Simulation summary

| compound | system | method | remark | result |
|---|---|---|---|---|
| H_i near the a-La2O3/a-SiO2 interface | 4.2 Å deep in the amorphous SiO2 measured from interface #1, number of bonds: 1 to O for charge +1 e, 1 to Si for charge -1 e | HISS | one site in one model; not converged with the cell's size; its depth differs with its charge; the same calculation in HSE06 missed its lab check | transition level above valence band of amorphous La2O3 (+1/-1) 3.69 eV |
| interstitial H near the interface of amorphous La2O3 on amorphous HfO2 | 6.3 Å into the amorphous La2O3 from interface 2, bonded to 1 O at charge +1, bonded to 4 La at charge -1 | HISS | one site in one model; a metastable level in HSE06; the H stays a proton, with its electrons on the stack's own atoms; the same calculation in HSE06 missed its lab check | transition level above valence band of amorphous La2O3 (+1/0) 4.57 eV |